Simulation summary

compound, case, theory, shortest bond length between an C atom of the adsorbate and an Ge atom of the surface [Å], maximum change in C–F bond length upon adsorption [Å]
"CF3 adsorbed on bare Ge(100), with buckled dimers (p(2×2))", "coverage 0.78 per nm², intact", r2SCAN+rVV10, 2.02, 0.037